First-principles data

According to r2SCAN on r2SCAN+rVV10 geometries, a C atom (in C11H25HfN3; bonded to H, 2 C and Hf; one of 5 alike) of reacted HfCp(NMe2)3 (turned into C11H25HfN3 (with H2 from the slab, on O)) on α-quartz SiO₂(0001) with a geminal silanol density of 9.7 nm⁻² (adsorption density 0.70 nm⁻²) (remark: other products may be lower) has a ground-state Bader charge of C of -0.10 e, a final-state Bader charge of C, including the core-hole charge of -1.29 e, an increase in the adsorbate's Bader electron population with the core hole (an overestimate of the charge transfer) of 0.11 and a spread of initial-state C 1s binding-energy shifts over like sites (maximum minus minimum) of 0.26 eV.